Calculated properties

TiSnS3Te [P3m1, #156], P substitutional on S (P_S) (site 3 of 3), doped with 8.33% phosphorus, biaxially strained by -0.5% in the ordered crystal's own (0001) plane | DFT-LDA | mean density of states in a window of roughly ±0.4 eV centred on E_F: 0.290 states/eV per atom
TiTaSi4 [F222] | vdW-DF-C09 | mean density of states in a window of roughly ±0.4 eV centred on E_F: 0.289 states/eV per atom
CrSb2 [Pnnm], Sn substituting for Sb, 1 in 16 | DFT-LDA (remark: not the ground state) | mean density of states in a window of roughly ±0.4 eV centred on E_F: 0.465 states/eV per atom | spin polarization near E_F: -2.61 % | cell spin magnetic moment: 23.85 Bohr magnetons | max. atomic spin moment m_s: 3.382 Bohr magnetons
TaPtAl2 [I4/mmm, #139] | DFT (PBE) | mean density of states in a window of roughly ±0.4 eV centred on E_F: 0.715 states/eV per atom
Re18SeN5 [R3], far pair | DFT (PBEsol) | mean density of states in a window of roughly ±0.4 eV centred on E_F: 0.434 states/eV per atom
TiCoSi [P-62m] | SCAN (remark: doubtful: a missing or small moment may come from starting with too little spin, or none) | mean density of states in a window of roughly ±0.4 eV centred on E_F: 0.648 states/eV per atom
C14 YOs2 | SCAN | mean density of states in a window of roughly ±0.4 eV centred on E_F: 0.821 states/eV per atom
NbTi3O8 [Pmm2, #25] | DFT (PBEsol) | mean density of states in a window of roughly ±0.4 eV centred on E_F: 0.484 states/eV per atom